Simulation summary

When AgGaSe2 in Pna21 is calculated with DFT-PBEsol, the harmonic average of the effective mass of holes over crystal directions is 0.130 m₀.
When TaTi3V6Cu2 in R3m is calculated with DFT-r2SCAN, the V/N is 14.4 Å³/atom.